DFT results

When CdPbF4 [P4/mmm] (at 10 GPa) is calculated with mBEEF, the cell volume per atom is 14.1 Å3/atom.
We ran PBEsol+DMFT on VMo2Se6 [P-31m] and found that its calculated Eg is 0.00 eV.